DFT results

HSE06@PBE gives Pb2Zn2SeSTe2 (P3m1) a computed smallest direct gap of 1.791 eV.